low-density amorphous SiO2 network, reaction Si-O + HCl → Si-Cl + H-O of one molecule with one Si-O bond, lowest identified by screening such bonds; PBE0-D3(BJ) on r²SCAN+rVV10 geometries (remark: barely checked against measurements; the glass is a bond-switching model; probably about 0.2 eV too low, to judge by coupled cluster on molecules; the attacked bond doesn't fully break); transition-state energy (relative to the free gas and the empty glass) 0.63 eV
Si36O75H6 model of amorphous SiO2 with a 1:6 OH-to-Si ratio, reaction Si-OH + H2S → Si-SH + H2O of one molecule with one Si-OH bond, one site selected for low TS energy, d(Si–O) = 1.61 Å, ∠Si–O–H = 125°, attacked Si with 4 O neighbors, leaving O with 1 H and 1 Si; r²SCAN+rVV10 (remark: barely checked against measurements; the glass is a bond-switching model; probably about 0.2 eV too low, to judge by coupled cluster on molecules; the highest of 2 saddles); transition-state energy (relative to the free gas and the empty glass) 1.23 eV; activation barrier (from the molecule's lowest state beside the bond) 1.66 eV